Simulation summary

* monoclinic HfO2 (P21/c), F on O's site next to Sc on Hf's site, charge -1, spin 1/2, on the O site with 3 Hf at a mean 2.08 Å, about C1 symmetry, nucleus: Hf with 7 O at 2.07 to 2.24 Å, 3.22 Å from the atom with the most spin: r2SCAN on HSE06 geometries net spin within the atom's Voronoi cell 0.151 electrons
* 4H-SiC (P63mc, No. 186), defect pair of a titanium atom occupying a silicon lattice site and an interstitial oxygen atom, 4H polytype, charge +1, spin 1/2, on the quasi-cubic site of Si, about Cs symmetry, nucleus: Si with 4 C at 1.87 to 1.91 Å, 4.75 Å from the atom with the most spin: PBEsol on HSE06 geometries net spin within the atom's Voronoi cell 0.017 electrons